Calculated properties

PET-OMat-S (machine-learned potential) predicts that orthorhombic Nb-Pt compound Nb$_5$Pt [#65] (remark: without LO-TO splitting) has a top optical phonon of 232 cm-1. HSE06+D3(BJ) predicts that monoclinic HfMoS$_4$ (hafnium molybdenum sulfide) [#6] (remark: without LO-TO splitting) has a top optical phonon of 420 cm-1. r2SCAN meta-GGA gives orthorhombic RaAlInTe$_4$ (radium aluminum indium telluride) [#23] (-2.4% uniaxial strain along [100]) (remark: without LO-TO splitting) a top optical phonon of 312 cm-1. DFT (PBEsol) predicts that hexagonal NaAgSe (sodium silver selenide) [#194] (remark: without LO-TO splitting) has a top optical phonon of 178 cm-1. optB88-vdW gives hexagonal W$_2$GeC [#194] (remark: without LO-TO splitting) a top optical phonon of 616 cm-1. PET-OMat-S (machine-learned potential) predicts that B19 TiPt [#51] (+1.5% uniaxial strain along [001]) (remark: without LO-TO splitting) has a top optical phonon of 238 cm-1. DFT (PBEsol) gives monoclinic Ba$_2$LuWO$_6$ (barium lutetium tungsten oxide) [#12] (remark: without LO-TO splitting) a top optical phonon of 798 cm-1. DFT (PBEsol) gives orthorhombic Nb-Pd compound Nb$_2$Pd [#69] (+1% biaxial strain in the (100) plane, other dimensions held) (remark: without LO-TO splitting) a top optical phonon of 221 cm-1.